compound, symmetry, case, method, mean density of states in a window of roughly ±0.4 eV centred on E_F [states/eV per atom]
Mg2Hf2Pt3, R3m, "Pb dopant on a Mg site (PbMg) (13-fold site), 1 out of 8", r2SCAN+SOC, 0.369